Relaxed structures from a DFT study of a Ga vacancy near the interface of SiO2 on the polar faces of GaN

They can include metastable forms and reference structures, such as a clean host or a free molecule. Learned potentials proposed many of the starting structures, and made any amorphous part.

A periodic cell (Ga78H6N75O73Si33, charge +2, net moment 1 μB), relaxed in r2SCAN:
265
Lattice="11.4786 0 0 -0.4415 11.4701 0 0.483 -0.349 25.1699" pbc="T T T"
N 2.274 8.863 0.396
N 8.453 7.208 0.493
N 4.594 11.153 0.562
N 9.374 4.197 0.7
N 6.246 4.899 0.729
N 3.21 5.753 0.697
N 0.109 6.494 0.704
N 5.395 8.036 0.675
N 1.885 0.474 0.835
N 1.005 3.484 0.846
N 10.694 9.574 0.824
N 7.713 10.381 0.823
N 10.31 1.2 0.9
N 7.192 1.944 0.893
N 4.103 2.745 0.954
Ga 4.04 9.386 1.111
Ga 1.868 7.08 1.238
Ga 10.244 7.745 1.239
Ga 3.711 0.904 1.327
Ga 11.117 4.754 1.349
Ga 8.011 5.446 1.257
Ga 4.99 6.229 1.316
Ga 7.19 8.566 1.255
Ga 1.014 10.105 1.3
Ga 6.751 0.131 1.365
Ga 8.976 2.444 1.428
Ga 2.755 4.017 1.425
Ga 0.559 1.717 1.487
Ga 5.874 3.205 1.512
Ga 9.444 10.905 1.484
N 3.888 9.513 3.084
N 4.936 6.056 3.239
N 1.889 7.055 3.242
N 10.255 7.781 3.243
N 7.41 8.598 3.19
N 6.748 0.133 3.336
N 3.672 0.908 3.321
N 11.145 4.73 3.318
N 8.064 5.496 3.26
N 1.002 10.085 3.274
N 0.581 1.687 3.414
N 8.951 2.444 3.387
N 5.867 3.198 3.433
N 2.76 3.987 3.367
N 9.412 10.858 3.415
Ga 0.115 6.521 3.905
Ga 2.303 8.809 3.938
Ga 10.727 9.548 3.946
Ga 1.907 0.388 3.96
Ga 10.289 1.183 4.024
Ga 7.196 1.91 4.01
Ga 4.082 2.696 4.001
Ga 0.991 3.479 3.996
Ga 9.383 4.238 3.966
Ga 6.353 4.987 4.005
Ga 3.173 5.783 3.968
Ga 8.531 7.23 3.96
Ga 7.628 10.358 3.991
Ga 4.556 11.118 3.968
N 1.895 0.383 5.918
N 7.176 1.91 5.947
N 0.996 3.463 5.933
N 9.373 4.246 5.922
N 6.312 4.995 5.943
N 3.223 5.763 5.909
N 0.133 6.522 5.885
N 8.514 7.271 5.913
N 2.345 8.828 5.895
N 10.745 9.558 5.903
N 7.636 10.327 5.934
N 4.547 11.095 5.922
N 10.288 1.166 5.972
N 4.078 2.697 5.955
N 5.433 8.041 6.217
Ga 8.942 2.451 6.548
Ga 11.149 4.731 6.54
Ga 1.905 7.04 6.521
Ga 10.283 7.792 6.547
Ga 6.756 0.129 6.587
Ga 3.646 0.899 6.562
Ga 0.594 1.672 6.573
Ga 5.863 3.202 6.567
Ga 2.745 3.985 6.564
Ga 8.061 5.505 6.616
Ga 4.973 6.211 6.609
Ga 7.249 8.561 6.608
Ga 4.075 9.349 6.594
Ga 1.006 10.09 6.582
Ga 9.421 10.828 6.556
N 6.767 0.132 8.538
N 3.645 0.898 8.513
N 0.61 1.665 8.531
N 8.924 2.449 8.474
N 5.849 3.22 8.512
N 2.718 4.005 8.513
N 11.146 4.713 8.491
N 1.931 7.045 8.457
N 10.268 7.794 8.503
N 9.437 10.808 8.503
N 8.037 5.504 8.574
N 4.986 6.254 8.578
N 7.213 8.555 8.569
N 4.123 9.32 8.57
N 1.016 10.092 8.561
Ga 10.272 1.17 9.032
Ga 0.155 6.518 9.008
Ga 7.171 1.941 9.149
Ga 4.057 2.72 9.074
Ga 9.376 4.211 9.148
Ga 1.91 0.398 9.247
Ga 0.975 3.449 9.203
Ga 3.207 5.762 9.185
Ga 8.522 7.274 9.226
Ga 5.465 8.027 9.224
Ga 2.332 8.804 9.156
Ga 10.746 9.544 9.224
Ga 7.681 10.346 9.196
Ga 4.55 11.139 9.152
Ga 6.276 4.966 9.266
N 10.237 1.181 10.906
N 0.23 6.523 10.884
N 3.994 2.755 10.957
N 7.131 1.952 11.094
N 9.367 4.201 11.083
N 3.23 5.758 11.137
N 2.381 8.807 11.112
N 7.746 10.364 11.137
N 4.54 11.152 11.125
N 0.905 3.426 11.236
N 8.517 7.263 11.195
N 5.489 8.047 11.238
N 1.935 0.41 11.3
N 6.225 4.946 11.268
N 10.792 9.485 11.26
Ga 4.145 9.347 11.516
Ga 11.108 4.836 11.633
Ga 6.808 0.159 11.73
Ga 0.429 1.56 11.743
Ga 8.927 2.41 11.687
Ga 1.901 7.016 11.733
Ga 10.348 7.601 11.702
Ga 9.539 10.908 11.704
Ga 3.757 1.044 11.771
Ga 5.73 3.11 11.751
Ga 2.726 3.975 11.789
Ga 8.026 5.442 11.786
Ga 7.278 8.613 11.909
Ga 1.087 10.048 11.934
Ga 4.944 6.266 11.976
O 10.662 6.053 13.076
O 10.975 0.337 13.198
O 4.886 2.027 13.208
H 2.763 3.931 13.324
H 1.709 6.938 13.287
O 8.927 1.969 13.442
O 6.193 11.27 13.457
O 8.206 5.297 13.566
O 7.404 8.908 13.7
O 1.439 9.753 13.672
O 4.828 6.36 13.79
Si 9.822 0.917 14.273
Si 9.622 5.574 14.262
Si 7.076 10.329 14.423
O 8.509 11.092 14.734
Si 4.967 2.41 14.818
O 3.119 8.034 14.829
O 6.06 3.627 14.862
O 10.164 4.233 14.948
Si 2.377 9.478 14.941
O 3.563 10.598 14.939
Si 3.923 6.649 15.099
O 2.798 5.456 15.234
O 3.508 2.897 15.317
O 9.637 6.823 15.285
O 10.567 1.666 15.49
O 5.428 1.176 15.737
O 0.984 3.465 15.679
O 6.106 10.22 15.728
Si 10.892 3.192 15.948
Si 2.486 4.007 15.91
O 7.36 5.855 16.012
Si 4.736 11.056 15.978
Si 6.777 4.323 16.152
O 1.553 9.54 16.31
Si 8.515 6.951 16.435
O 4.739 6.776 16.524
O 8.189 8.53 16.639
O 7.908 3.309 16.69
O 10.507 9.868 16.834
O 5.612 4.45 17.279
O 10.347 3.363 17.477
O 2.638 4.167 17.482
Si 0.491 9.582 17.504
Si 9.028 9.655 17.474
O 4.205 10.786 17.478
O 8.122 10.983 17.659
Si 5.259 5.937 17.848
O 9.108 6.473 17.861
Si 8.811 3.211 18.045
O 0.514 8.156 18.289
O 0.906 10.784 18.526
O 6.592 6.443 18.663
O 8.561 1.825 18.814
Si 2.744 4.882 18.91
O 4.061 5.833 18.921
Si 4.87 -0.186 19.006
Si 8.005 0.318 18.969
O 9.38 9.198 18.996
O 6.413 0.266 19.108
O 8.336 4.368 19.086
Si 8.122 5.977 19.052
O 1.45 5.801 19.205
O 3.982 1.149 19.27
Si 0.979 7.3 19.586
O 2.901 3.652 19.922
Si 1.182 -0.137 20.049
O 4.03 10.045 20.003
O 2.252 8.053 20.241
O 1.622 1.409 20.256
Si 3.104 2.095 20.257
Si 9.419 10.107 20.346
O 8.136 11.081 20.32
O 8.579 6.629 20.451
O 10.688 11.097 20.485
O 11.219 7.142 20.64
Si 2.86 9.385 20.924
O 1.685 10.488 21.051
Si 9.757 7.373 21.276
O 9.453 8.956 21.471
O 3.918 2.196 21.655
O 5.387 0.074 22.286
O 3.232 8.955 22.463
Si 4.81 1.49 22.771
O 9.666 6.755 22.805
O 5.718 8.98 23.405
O 4.914 4.463 23.497
O 11.064 4.578 23.537
O 2.316 5.049 23.542
O 1.091 7.653 23.48
O 9.752 2.224 23.63
O 6.025 2.251 23.551
O 8.367 4.432 23.628
O 6.969 6.564 23.64
O 1.12 1.221 23.734
Si 2.247 8.717 23.744
Ga 5.614 10.729 23.743
O 7.803 -0.234 23.773
O 4.283 6.906 23.774
O 8.307 8.632 23.835
O 9.926 10.65 23.817
O 3.707 0.997 23.924
Ga 6.609 4.022 23.938
Ga 0.746 5.904 23.895
Si 8.533 7.042 23.915
O 1.588 10.209 23.861
Si 9.789 3.767 24.04
Si 5.733 7.566 24.05
Ga 10.854 0.898 24.083
Si 3.766 5.385 24.064
Si 2.298 0.282 24.239
Si 8.454 10.175 24.215
H 7.658 1.566 25.036
H 1.495 3.08 24.991
H 11.12 9.348 24.976
H 4.667 2.422 25.108

A periodic cell (Ga78H6N75O73Si33, charge +2, net moment 1 μB), relaxed in r2SCAN:
265
Lattice="11.4786 0 0 -0.4415 11.4701 0 0.483 -0.349 25.1699" pbc="T T T"
N 2.281 8.843 0.299
N 8.467 7.227 0.498
N 4.595 11.186 0.538
N 9.377 4.2 0.697
N 6.252 4.928 0.727
N 3.214 5.773 0.693
N 0.108 6.504 0.693
N 5.372 8.075 0.708
N 1.914 0.523 0.782
N 1.013 3.498 0.832
N 7.73 10.387 0.829
N 10.322 1.211 0.891
N 7.195 1.955 0.889
N 4.122 2.796 0.917
N 10.758 9.597 0.884
Ga 3.981 9.437 1.061
Ga 8.018 5.454 1.246
Ga 1.87 7.087 1.205
Ga 10.258 7.755 1.224
Ga 7.188 8.576 1.25
Ga 1.118 10.137 1.182
Ga 6.749 0.137 1.34
Ga 3.734 0.967 1.299
Ga 11.12 4.756 1.333
Ga 4.99 6.248 1.323
Ga 8.98 2.445 1.419
Ga 2.763 4.036 1.413
Ga 0.576 1.724 1.46
Ga 5.886 3.231 1.504
Ga 9.464 10.92 1.467
N 3.396 9.761 2.982
N 1.767 10.16 3.052
N 4.939 6.062 3.249
N 1.87 6.992 3.226
N 10.264 7.748 3.242
N 7.423 8.591 3.189
N 6.697 0.099 3.316
N 3.724 1.069 3.293
N 11.139 4.695 3.305
N 8.075 5.483 3.251
N 0.601 1.641 3.391
N 8.95 2.409 3.381
N 5.899 3.222 3.424
N 2.753 3.995 3.353
N 9.414 10.851 3.408
Ga 2.026 0.46 3.939
Ga 0.114 6.464 3.922
Ga 4.458 11.173 3.93
Ga 10.308 1.178 4.032
Ga 7.181 1.896 4.004
Ga 4.114 2.773 4.013
Ga 1.001 3.455 3.989
Ga 9.378 4.208 3.966
Ga 6.362 4.995 4.012
Ga 3.183 5.752 3.977
Ga 8.503 7.192 3.972
Ga 7.574 10.355 3.993
Ga 2.324 8.61 4.065
Ga 10.447 9.434 4.064
N 1.906 0.365 5.887
N 7.17 1.893 5.937
N 0.999 3.441 5.919
N 9.368 4.228 5.915
N 6.316 4.989 5.944
N 3.223 5.747 5.91
N 0.132 6.496 5.886
N 8.518 7.26 5.914
N 2.339 8.786 5.946
N 10.746 9.539 5.916
N 7.635 10.315 5.927
N 4.528 11.077 5.889
N 10.292 1.151 5.968
N 4.085 2.701 5.959
N 5.432 8.026 6.193
Ga 6.738 0.116 6.581
Ga 3.653 0.899 6.569
Ga 0.602 1.656 6.577
Ga 8.935 2.436 6.552
Ga 5.866 3.197 6.581
Ga 2.742 3.971 6.585
Ga 11.146 4.696 6.553
Ga 8.06 5.486 6.631
Ga 4.974 6.203 6.623
Ga 1.9 6.989 6.575
Ga 10.286 7.745 6.588
Ga 7.24 8.544 6.619
Ga 4.09 9.335 6.608
Ga 1.023 10.088 6.594
Ga 9.404 10.835 6.585
N 6.76 0.117 8.527
N 3.644 0.886 8.508
N 0.612 1.647 8.523
N 8.922 2.432 8.471
N 5.85 3.21 8.516
N 2.714 3.991 8.514
N 11.143 4.691 8.487
N 1.929 7.02 8.476
N 10.27 7.777 8.513
N 9.437 10.793 8.508
N 8.037 5.49 8.578
N 4.985 6.243 8.576
N 7.212 8.542 8.569
N 4.122 9.306 8.567
N 1.015 10.077 8.554
Ga 10.275 1.16 9.041
Ga 0.158 6.49 9.044
Ga 4.053 2.712 9.089
Ga 7.167 1.927 9.156
Ga 0.975 3.434 9.221
Ga 9.376 4.195 9.16
Ga 3.21 5.743 9.227
Ga 8.52 7.26 9.243
Ga 5.461 8.011 9.239
Ga 2.331 8.778 9.178
Ga 10.749 9.525 9.244
Ga 7.675 10.332 9.203
Ga 4.544 11.124 9.163
Ga 1.912 0.384 9.259
Ga 6.272 4.957 9.283
N 10.236 1.167 10.908
N 0.228 6.502 10.897
N 3.989 2.744 10.963
N 7.127 1.939 11.094
N 9.359 4.188 11.089
N 3.227 5.746 11.137
N 2.379 8.784 11.113
N 7.744 10.352 11.136
N 4.537 11.139 11.129
N 0.899 3.409 11.232
N 8.514 7.251 11.2
N 5.486 8.038 11.243
N 1.933 0.394 11.296
N 6.218 4.938 11.277
N 10.791 9.47 11.264
Ga 4.133 9.33 11.528
Ga 11.106 4.824 11.645
Ga 6.804 0.147 11.731
Ga 0.43 1.551 11.749
Ga 8.923 2.398 11.691
Ga 10.353 7.573 11.72
Ga 9.54 10.894 11.712
Ga 3.755 1.038 11.781
Ga 5.721 3.101 11.758
Ga 2.719 3.975 11.824
Ga 8.019 5.431 11.801
Ga 1.896 6.985 11.819
Ga 7.274 8.6 11.915
Ga 1.096 10.024 11.94
Ga 4.918 6.253 11.995
O 10.622 6.041 13.076
O 10.974 0.329 13.2
O 4.891 2.024 13.214
H 2.737 3.905 13.344
H 1.679 6.927 13.326
O 8.928 1.96 13.444
O 6.201 11.262 13.457
O 8.178 5.294 13.583
O 7.423 8.907 13.7
O 1.462 9.757 13.674
O 4.804 6.393 13.805
Si 9.826 0.914 14.279
Si 9.599 5.57 14.274
Si 7.084 10.325 14.425
O 8.512 11.092 14.745
Si 4.968 2.416 14.826
O 6.058 3.636 14.87
O 3.136 8.066 14.927
O 3.568 10.63 14.928
O 10.143 4.227 14.955
Si 2.388 9.5 14.957
Si 3.925 6.669 15.14
O 3.509 2.889 15.329
O 2.826 5.465 15.312
O 9.627 6.82 15.295
O 10.579 1.668 15.487
O 5.456 1.185 15.736
O 0.982 3.49 15.672
O 6.108 10.215 15.725
Si 10.897 3.197 15.947
Si 2.495 4.004 15.929
O 7.364 5.848 16.036
Si 4.745 11.068 15.966
Si 6.773 4.319 16.167
O 1.539 9.623 16.31
Si 8.512 6.951 16.45
O 4.776 6.788 16.549
O 7.904 3.303 16.704
O 8.183 8.531 16.65
O 10.483 9.901 16.831
O 5.611 4.44 17.296
O 10.351 3.359 17.479
O 2.63 4.09 17.512
Si 0.472 9.626 17.495
Si 9.012 9.667 17.478
O 4.212 10.805 17.467
O 8.089 10.982 17.671
Si 5.256 5.928 17.864
O 9.104 6.484 17.88
Si 8.818 3.209 18.051
O 0.498 8.188 18.265
O 0.868 10.821 18.535
O 6.585 6.424 18.698
O 8.572 1.824 18.828
Si 2.719 4.87 18.904
O 4.043 5.811 18.92
Si 4.854 -0.152 18.988
Si 7.987 0.328 18.979
O 9.382 9.217 19.001
O 6.394 0.305 19.123
O 8.352 4.366 19.099
O 1.423 5.81 19.147
Si 8.121 5.972 19.067
O 3.955 1.18 19.236
Si 0.971 7.309 19.541
O 2.838 3.673 19.964
O 4.003 10.077 19.979
Si 1.163 -0.128 20.068
O 2.264 8.039 20.183
O 1.641 1.397 20.323
Si 3.108 2.118 20.261
O 8.112 11.079 20.329
Si 9.409 10.123 20.351
O 8.582 6.63 20.465
O 10.663 11.131 20.508
O 11.225 7.16 20.621
Si 2.847 9.375 20.877
O 1.641 10.438 21.043
Si 9.766 7.386 21.267
O 9.454 8.967 21.474
O 4 2.237 21.611
O 5.377 0.074 22.271
O 3.23 8.922 22.409
Si 4.86 1.515 22.741
O 9.681 6.768 22.805
O 5.717 9 23.429
O 6.088 2.249 23.532
O 4.901 4.442 23.516
O 11.072 4.578 23.541
O 2.315 5.09 23.542
O 1.046 7.686 23.452
O 9.747 2.228 23.632
O 8.373 4.457 23.638
O 1.117 1.236 23.694
O 6.973 6.579 23.671
Si 2.241 8.721 23.68
Ga 5.638 10.76 23.711
O 7.835 -0.227 23.774
O 4.307 6.906 23.761
O 8.311 8.636 23.841
O 1.633 10.237 23.838
O 3.715 1.075 23.884
Ga 6.609 4.017 23.923
Ga 0.734 5.931 23.866
Si 8.544 7.046 23.912
O 9.959 10.637 23.852
Si 9.79 3.774 24.035
Ga 10.861 0.904 24.063
Si 3.773 5.397 24.056
Si 5.736 7.585 24.065
Si 2.326 0.329 24.185
Si 8.473 10.175 24.217
H 7.654 1.582 25.031
H 1.506 3.096 24.977
H 11.185 9.371 25.032
H 4.685 2.491 25.072

A periodic cell (Ga78H6N75O73Si33, charge +2, net moment 1 μB), relaxed in r2SCAN:
265
Lattice="11.4786 0 0 -0.4415 11.4701 0 0.483 -0.349 25.1699" pbc="T T T"
N 2.279 8.925 0.373
N 8.474 7.266 0.486
N 4.608 11.225 0.533
N 5.423 8.14 0.613
N 9.394 4.256 0.712
N 3.22 5.833 0.687
N 0.129 6.549 0.699
N 1.904 0.542 0.834
N 6.283 4.973 0.769
N 10.706 9.635 0.81
N 7.729 10.457 0.81
N 10.33 1.265 0.898
N 7.192 2.032 0.909
N 1.051 3.556 0.867
N 4.131 2.83 0.975
Ga 5.031 6.306 0.952
Ga 4.038 9.467 1.082
Ga 1.874 7.156 1.239
Ga 10.27 7.806 1.237
Ga 7.226 8.64 1.237
Ga 6.76 0.202 1.349
Ga 3.73 0.979 1.322
Ga 8.053 5.515 1.283
Ga 1.023 10.175 1.29
Ga 8.991 2.498 1.436
Ga 11.143 4.809 1.356
Ga 0.58 1.782 1.492
Ga 2.793 4.101 1.47
Ga 9.462 10.967 1.48
Ga 5.886 3.29 1.571
N 3.877 9.577 3.042
N 1.922 7.1 3.234
N 10.288 7.818 3.228
N 7.431 8.637 3.159
N 6.751 0.205 3.316
N 3.693 0.991 3.317
N 11.166 4.769 3.317
N 8.076 5.545 3.271
N 1.007 10.14 3.255
N 0.609 1.753 3.414
N 8.959 2.484 3.388
N 2.85 4.146 3.406
N 9.421 10.9 3.405
N 5.878 3.371 3.484
Ga 0.132 6.553 3.916
Ga 8.562 7.28 3.944
Ga 2.305 8.864 3.916
Ga 10.738 9.588 3.941
Ga 4.561 11.163 3.942
Ga 1.926 0.437 3.956
Ga 10.306 1.22 4.027
Ga 7.197 1.981 4.02
Ga 4.108 2.771 4.04
Ga 1.036 3.543 4.011
Ga 9.406 4.265 3.982
Ga 7.623 10.399 3.964
Ga 3.205 5.943 4.116
Ga 6.422 5.136 4.171
N 5.207 7.007 4.446
N 5.364 7.736 5.652
N 1.895 0.359 5.904
N 7.176 1.864 5.944
N 0.994 3.433 5.931
N 9.381 4.213 5.924
N 0.127 6.497 5.88
N 8.527 7.215 5.886
N 2.317 8.783 5.858
N 10.74 9.535 5.886
N 7.601 10.252 5.898
N 4.549 11.015 5.884
N 10.278 1.13 5.964
N 4.083 2.656 5.976
N 3.196 5.701 6.006
N 6.338 4.917 6.059
Ga 7.193 8.446 6.499
Ga 4.085 9.217 6.471
Ga 9.4 10.782 6.545
Ga 6.748 0.073 6.571
Ga 3.65 0.84 6.562
Ga 0.586 1.639 6.578
Ga 8.941 2.417 6.559
Ga 5.868 3.128 6.62
Ga 2.725 3.918 6.619
Ga 11.153 4.701 6.559
Ga 1.877 7.013 6.563
Ga 10.28 7.771 6.551
Ga 1.004 10.066 6.579
Ga 8.094 5.461 6.668
Ga 4.954 6.08 6.727
N 6.759 0.081 8.513
N 3.644 0.841 8.502
N 0.6 1.62 8.525
N 8.916 2.407 8.476
N 5.841 3.164 8.546
N 2.711 3.947 8.542
N 11.141 4.667 8.491
N 1.919 6.999 8.465
N 10.255 7.754 8.491
N 7.168 8.485 8.468
N 4.142 9.233 8.453
N 1.017 10.046 8.543
N 9.425 10.758 8.482
N 8.039 5.457 8.601
N 4.979 6.202 8.62
Ga 10.262 1.119 9.03
Ga 0.144 6.475 9.033
Ga 4.046 2.661 9.106
Ga 2.346 8.754 9.142
Ga 4.542 11.056 9.111
Ga 1.904 0.351 9.245
Ga 7.167 1.883 9.163
Ga 0.962 3.402 9.232
Ga 9.38 4.164 9.172
Ga 3.184 5.711 9.241
Ga 8.505 7.242 9.215
Ga 5.454 7.979 9.227
Ga 10.745 9.498 9.22
Ga 7.664 10.274 9.152
Ga 6.276 4.91 9.307
N 10.226 1.13 10.9
N 0.221 6.472 10.886
N 3.983 2.705 10.978
N 7.125 1.898 11.096
N 9.356 4.155 11.099
N 3.213 5.71 11.148
N 2.383 8.754 11.08
N 7.736 10.302 11.095
N 4.532 11.091 11.091
N 0.889 3.375 11.241
N 8.503 7.225 11.177
N 5.482 8.005 11.227
N 10.789 9.438 11.248
N 1.925 0.361 11.281
N 6.215 4.897 11.292
Ga 4.128 9.293 11.523
Ga 11.103 4.797 11.645
Ga 6.8 0.097 11.7
Ga 0.421 1.512 11.745
Ga 8.919 2.362 11.69
Ga 10.344 7.546 11.699
Ga 9.53 10.855 11.689
Ga 3.75 0.989 11.761
Ga 5.72 3.057 11.77
Ga 2.71 3.936 11.835
Ga 8.017 5.404 11.801
Ga 1.886 6.962 11.812
Ga 7.269 8.568 11.905
Ga 1.097 9.99 11.913
Ga 4.91 6.218 11.989
O 10.617 6.027 13.065
O 10.963 0.292 13.191
O 4.899 1.994 13.224
H 1.66 6.944 13.317
O 8.929 1.942 13.446
H 2.724 3.864 13.354
O 6.197 11.223 13.431
O 8.178 5.288 13.585
O 1.501 9.754 13.646
O 7.427 8.883 13.69
O 4.812 6.387 13.798
Si 9.825 0.889 14.273
Si 9.604 5.556 14.268
Si 7.078 10.301 14.415
O 8.502 11.074 14.747
Si 4.978 2.4 14.829
O 6.064 3.626 14.871
O 10.156 4.211 14.941
O 3.152 8.063 14.93
Si 2.398 9.493 14.947
O 3.567 10.632 14.948
Si 3.933 6.661 15.133
O 3.524 2.878 15.343
O 2.833 5.456 15.299
O 9.639 6.803 15.293
O 10.587 1.648 15.475
O 5.475 1.176 15.746
O 0.994 3.469 15.668
O 6.104 10.198 15.718
Si 10.907 3.178 15.932
Si 2.503 3.998 15.921
O 7.372 5.84 16.039
Si 4.752 11.061 15.979
Si 6.782 4.309 16.164
O 1.526 9.608 16.288
Si 8.522 6.944 16.444
O 4.787 6.773 16.544
O 8.189 8.524 16.638
O 7.916 3.295 16.699
O 10.484 9.903 16.841
O 5.626 4.431 17.302
O 10.364 3.345 17.466
O 2.631 4.105 17.505
Si 0.48 9.634 17.489
Si 9.007 9.662 17.473
O 4.223 10.81 17.486
O 8.08 10.974 17.671
Si 5.272 5.922 17.86
O 9.118 6.486 17.877
Si 8.832 3.202 18.042
O 0.519 8.214 18.29
O 0.89 10.841 18.512
O 6.601 6.418 18.699
O 8.584 1.82 18.824
Si 2.729 4.882 18.896
O 4.061 5.813 18.92
Si 4.861 -0.147 19.009
Si 7.991 0.329 18.979
O 9.365 9.204 18.997
O 6.399 0.318 19.137
O 8.372 4.362 19.091
O 1.443 5.83 19.149
Si 8.139 5.968 19.062
O 3.964 1.183 19.277
Si 0.993 7.326 19.558
Si 1.166 -0.117 20.045
O 2.844 3.686 19.957
O 4.015 10.081 20.003
O 2.279 8.047 20.226
O 1.621 1.415 20.304
Si 3.089 2.131 20.268
Si 9.409 10.121 20.338
O 8.115 11.08 20.329
O 8.603 6.619 20.465
O 10.666 11.126 20.473
O 11.243 7.165 20.632
Si 2.851 9.397 20.905
O 1.643 10.462 21.032
Si 9.779 7.393 21.26
O 9.462 8.971 21.467
O 3.93 2.266 21.653
O 5.328 0.106 22.279
O 3.217 8.971 22.453
Si 4.811 1.538 22.76
O 9.698 6.799 22.81
O 5.75 9.066 23.303
O 6.063 2.269 23.524
O 11.075 4.63 23.547
O 2.316 5.147 23.516
O 1.052 7.74 23.495
O 9.753 2.28 23.644
O 4.933 4.506 23.56
O 6.999 6.633 23.613
O 1.133 1.308 23.745
O 8.369 4.481 23.657
O 4.337 6.959 23.748
Si 2.226 8.794 23.728
Ga 5.634 10.809 23.708
O 7.822 -0.165 23.763
O 8.326 8.696 23.841
O 1.611 10.3 23.845
O 9.947 10.713 23.805
O 3.715 1.114 23.948
Ga 6.634 3.993 23.88
Ga 0.73 5.984 23.887
Si 8.565 7.108 23.908
Si 3.767 5.456 24.02
Si 5.775 7.668 23.96
Ga 10.872 0.961 24.08
Si 9.803 3.82 24.056
Si 2.317 0.37 24.24
Si 8.473 10.246 24.204
H 1.559 3.149 25.013
H 11.127 9.404 24.962
H 7.641 1.665 25.052
H 4.69 2.513 25.128
